DFT results

bare (110)-oriented molybdenum surface, C atom (bonded to 2 H and 2 C) of intact adsorbed (2,4-dimethylpentadienyl)(ethylcyclopentadienyl)ruthenium, adsorbed at an areal density of 0.89/nm²
functional: r2SCAN ΔSCF on r2SCAN+rVV10 geometries
remark: not checked against measurements; partly dissociated, with a bond stretched by over 18%
initial-state part of the C 1s shift (relative to C bonded to 2 H and 2 C in gaseous Ru(EtCp)(dmpd), after adding the adsorbate-free surface's work function): 1.39 eV

one Ru atom on free-standing monolayer 1H-WS2 with one S vacancy in the upper face
functional: r2SCAN+rVV10
remark: this method missed its lab check
binding strength at the deepest site, measured from the isolated atom (positive if bound): 4.87 eV
transition-state energy for penetration relative to the free atom: 0.18 eV
energy at the most stable site relative to bulk Ru: 1.80 eV
energy at the through-sheet saddle point with respect to bulk ruthenium: 6.85 eV
relative energy of the deepest site (zero: adatom on pristine sheet): -2.34 eV
transition-state energy of through-layer migration, adatom on the pristine layer as reference: 2.71 eV

CH3CHCH2 surface species on a TaSi2(10-12) slab with silicon termination
functional: optB88-vdW//rev-vdW-DF2
remark: the same calculation in rev-vdW-DF2 missed its lab check on binding energies
ΔG_ads (harmonic approximation, 200 °C, 10 Pa): 0.36 eV
ΔG_ads (harmonic approximation, 300 °C, 10 Pa): 0.64 eV
ΔG_ads (harmonic approximation, 400 °C, 10 Pa): 0.92 eV

Ruddlesden-Popper Sr3Hf2O7, (001) film at 0% biaxial strain, space group Cmc21
functional: r2SCAN+rVV10
remark: not checked against measurements
mean Sr–X distance (X = bonded atom): 2.637 Å
shortest Sr bond length: 2.430 Å
ECoN(Sr): 7
maximum displacement of strontium atoms from their ideal sites: 0.18 Å
mean Hf–X distance (X = bonded atom): 2.076 Å
shortest Hf bond length: 2.064 Å

organosilicate glass (SiCOH) with two methyl groups to three Si (modelled as Si27C18O45H54), reaction Si-CH3 + H2O → Si-OH + CH4 of one molecule with one Si-CH3 bond, at one 1.83 Å bond picked for a low transition state, with the attacked Si bonded to 3 O and 1 C, and the leaving C to 3 H and 1 Si at angles of 110°, 111° and 113° to the bond
functional: PBE0-D3(BJ) on r2SCAN+rVV10 geometries
remark: not checked against measurements; the glass is a bond-switching model
pre-reactive complex energy relative to the separated reactants (free molecule and empty glass): -0.35 eV

CH2CHCH on Ir(111)
functional: rev-vdW-DF2
remark: this method missed its lab check
formation energy (reference species: CH4(g), H2(g)): 2.00 eV

the reaction Al(CH3CH(CH2)CH3)3F* + RhF5* → Al(CH3CH(CH2)CH3)2F* + Rh(CH3CH(CH2)CH3)F5* on Al/Rh-terminated RhAl(110)
functional: RPBE//rev-vdW-DF2
remark: a lower path, on which other bonds change too, may exist; only an estimate, as no saddle converged; a reactant or product has no intact minimum
reaction barrier referenced to the separately adsorbed reactants: 2.49 eV

gas-phase reaction Si(NMe2)3(acac) → Si(NMe2)3 + acac, acac: acetylacetonato
functional: PBE0-D3(BJ)
remark: not checked against measurements
BDE at 298 K: 405.0 kJ mol⁻¹
ΔS_rxn at 298 K and 1 bar: 217 J/(mol K)

amorphous In-Ga-Zn-O (In:Ga:Zn = 2:1:1), O atom (bonded to 3 In and 1 Zn at 1.96 to 2.32 Å), non-defective cell, melt-quench realization 6
functional: LAK on r2SCAN geometries
remark: such values missed their lab check; a learned potential made the glass
NQCC C_Q for ¹⁷O: 2.18 MHz

Al2O3/Si(001) interface with a nearby oxygen vacancy, 5.4 Å into the amorphous Al2O3 from interface 1, the upper (001) face of Si against Al2O3, at a site bonded to 4 Al, Fermi level at the VBM of Si, against O2 molecules
functional: HSE06
remark: one site in one model; not checked against measurements
defect formation energy E_f for q = +1: 5.53 eV
defect formation energy E_f for q = 0: 6.59 eV

Se vacancy with added 2 H near the interface of amorphous HfO2 on monolayer WSe2, 1.6 Å from interface 1, on the WSe2 monolayer side
functional: HSE06+D3(BJ)
remark: one site in one model; one charge is only metastable; this method missed its lab check
E(-1/-2) − Ev, 1L-WSe2: 1.76 eV
E(-2/-3) − Ev, 1L-WSe2: 1.81 eV
E(-3/-4) − Ev, 1L-WSe2: 2.27 eV

Cu2O(100) with bridging OH at an areal density of 5.6/nm², standing in for copper's native oxide, HfCl4 adsorbed on a full inhibitor layer of ethanol (bound by EtOH + OH* → C2H5O* + H2O; 5.6 per nm²), less one molecule per cell,, 1.43 nm² surface unit cell
functional: transition-state theory on optB88-vdW//r2SCAN+rVV10
remark: not checked against measurements; with estimated vibrations
molecular desorption activation energy from the local Arrhenius slope at 250 °C: 0.90 eV
log10 of the first-order rate constant for molecular desorption in s⁻¹ at 150 °C: 6.7
log10 of the first-order rate constant for molecular desorption in s⁻¹ at 250 °C: 8.8
log10 of the first-order rate constant for molecular desorption in s⁻¹ at 350 °C: 10.2

gas-phase dissociative ionization e⁻ + B(OEt)3 → B(OEt)2 + OEt⁺ (rearranged) + 2 e⁻
functional: ωB97M-V//ωB97X-D3(BJ)
remark: not checked against measurements
thermochemical onset at 0 K: 12.08 eV

rearranged model of F-containing a-Al2O3 with HF adsorbed at an areal density of 0.9 nm⁻², reaction HF(g) → HF(surface, split or whole), surface unit cell of 1.11 nm²
functional: rev-vdW-DF2//r2SCAN+rVV10
remark: not checked against measurements; a rebuilt layer, which a real surface needn't reach; one patch of a glass that a learned potential made
mean energy change of the reaction on going from zero to this coverage: -1.53 eV

CuAu-ordered GaAlAs2 (P-4m2), titanium substituting for aluminum, ordered alloy
functional: DD-RSH-CAM
remark: this method missed its lab check on levels
ZPL position for hole capture by a center of charge -1: 1.42 eV
Franck–Condon relaxation energy on hole trapping by the -1 charge state: 0.13 eV
mean energy of the phonons coupled to hole capture by a centre of charge -1: 31 meV
lower bound on the HR factor for hole capture at charge -1: 4.2
classical activation barrier to radiationless hole capture at a centre of charge -1: 3.23 eV
free-to-bound emission peak (radiative hole capture, initial q = -1): 1.29 eV

Ruddlesden-Popper-type Sr4Zr3O10, P21/c symmetry, relaxed to zero stress, a ≤ b along the ideal RP parent axes
functional: r2SCAN+rVV10
remark: the Ruddlesden-Popper cell can't hold tilts that may lower it
unit cell parameter a: 4.107 Å
b-axis lattice constant: 4.107 Å
length of lattice vector c: 29.092 Å
Vf.u.: 245.33 Å3